Computed values

Formula	System	Method	Shortest nonbonded distance from adsorbate H to surface Se [Å]	Largest change in Ta-N bond length on adsorption [Å]
Ta(NtBu)(NEt2)3 adsorbed on a free monolayer of WSe2	coverage 0.66 per nm², intact	r2SCAN+rVV10	2.80	-0.011